| Crystal | Symmetry | System | Theory | Average Fermi velocity [×10⁵ m/s] |
|---|---|---|---|---|
| Mg2Pd | Fd-3m | r2SCAN structure | LAK | 6.84 |